At the DFT (r2SCAN) level, Cl on O's site in amorphous InGaZnO4 (cooled at 3 K/ps) (at an O site originally bonded to Ga at 1.84 Å, In at 2.06 Å, In at 2.12 Å) (remark: a learned potential made the glass; not checked against measurements; one site in one model) shows a Fermi level, counted upwards from the conduction band minimum, at which the ion takes two electrons and parts into a neutral O vacancy and a distant ion (charge +1) of 0.40 eV.